Simulation summary

formula, space group, system, functional, DOS within ~0.4 eV of EF [states/eV per atom]
Ti₄S₄SeTe₃, Pm, at the lattice parameters of Mo₄S₄SeTe₃, optB88-vdW, 0.557